DFT results

scalar-relativistic LDA run on an isolated pair of neutral Sr and La atoms, lowest electronic state found, head-on collision, by centre-of-mass energy (remark: not checked against measurements) finished: minimum approach distance at an energy of 1000 eV = 0.700 Å, minimum approach distance at an energy of 3000 eV = 0.4987 Å
scalar-relativistic CCSD(T) run on Rb–Ta pair (neutral atoms, isolated), lowest-energy state found, zero impact parameter, as a function of c.m. collision energy (remark: not checked against measurements; lacks spin-orbit coupling, which matters here; less sure, as one determinant describes the pair poorly) finished: minimum approach distance at an energy of 1 eV = 2.397 Å, minimum approach distance at an energy of 3 eV = 2.106 Å
scalar-relativistic CCSD(T) run on Ar–La pair (neutral atoms, isolated), lowest-energy state found, zero impact parameter, as a function of c.m. collision energy (remark: not checked against measurements) finished: minimum approach distance at an energy of 1 eV = 2.507 Å, minimum approach distance at an energy of 10 eV = 1.841 Å, minimum approach distance at an energy of 30 eV = 1.511 Å, minimum approach distance at an energy of 100 eV = 1.164 Å, minimum approach distance at an energy of 300 eV = 0.868 Å, minimum approach distance at an energy of 1000 eV = 0.599 Å
scalar-relativistic ωB97M-V run on V–Se pair (neutral atoms, isolated), lowest-energy state found, zero impact parameter, as a function of c.m. collision energy (remark: not checked against measurements) finished: minimum approach distance at an energy of 1 eV = 1.703 Å, minimum approach distance at an energy of 3 eV = 1.639 Å, minimum approach distance at an energy of 10 eV = 1.491 Å, minimum approach distance at an energy of 30 eV = 1.290 Å, minimum approach distance at an energy of 100 eV = 1.024 Å, minimum approach distance at an energy of 300 eV = 0.784 Å